1. rhombohedral ordered CdS₀.₇₅Se₀.₂₅ [R-3m]: DFT (PBE) density of states within about 0.4 eV of the Fermi energy 0.089 states/eV per atom